DFT results

TiIrNi2Ge2 (P4mm) by PBEsol => density of states within about 0.2 eV of the Fermi level 1.064 states/eV per atom, shear modulus (Hill average) 32.45 GPa, Young's modulus (Hill average) 92.32 GPa, elastic constant C11 238.5 GPa, elastic constant C12 163.7 GPa, elastic constant C13 174.4 GPa
Cu3FeTi4 (P4/mmm) by optB88-vdW => density of states within about 0.2 eV of the Fermi level 1.024 states/eV per atom, spin polarisation near the Fermi level 7.12 %, largest spin moment on one atom 0.686 μB